Calculated properties

- Ti<sub>3</sub>Ta<sub>3</sub>Al<sub>2</sub>C<sub>4</sub> in P3m1: GGA-PBEsol (remark: without LO-TO splitting) maximum zone-center phonon frequency (no LO-TO splitting) 675 1/cm
- CaAg2P in Cm: HISS (remark: without LO-TO splitting) maximum zone-center phonon frequency (no LO-TO splitting) 335 1/cm
- SbRh<sub>3</sub> in Pm-3m: SCAN formation energy per atom -0.27 eV atom⁻¹
- ReB in Pnma: HSE density of states N(E) averaged over approximately E<sub>F</sub> ± 0.2 eV 0.416 states/eV per atom
- CsInTe<sub>2</sub> in C2: r²SCAN conduction-band effective mass 1.27 m0
- ordered KCaAs<sub>0.5</sub>P<sub>0.5</sub> in P-4m2: r²SCAN conduction-band effective mass 0.30 m0
- ordered BeS<sub>0.2</sub>Te<sub>0.8</sub> in R3m: HSE (remark: without LO-TO splitting) maximum zone-center phonon frequency (no LO-TO splitting) 599 1/cm
- MgLa3N in Pm-3m, on the lattice of MgY3N: TM computed VBM–CBM gap 0.00 eV
- NiCuAl<sub>2</sub> in R3m: HSE atomic volume 13.4 Å3/atom
- Be<sub>3</sub>ZnSe<sub>4</sub> in P-43m, at 10 GPa: vdW-DF3-opt1 atomic volume 16.5 Å3/atom
- W<sub>2</sub>MoGeC<sub>4</sub> in P3m1, +0.5% biaxial strain in the (11-20) plane: r²SCAN+rVV10 atomic volume 12.6 Å3/atom
- Ca4N2HI in R-3m: HSE lowest optical phonon frequency at Γ (imaginary shown as negative) 61.93 1/cm